We ran HISS on a neutral vacant As site (Va_As) (site 1 of 2) in monoclinic Y₆As₃TeS₂ (space group C2/m) (calculated in a cell of 36 atoms) and found that its electronic DOS in a window of about ±0.4 eV centered on the Fermi energy is 0.327 states/eV per atom.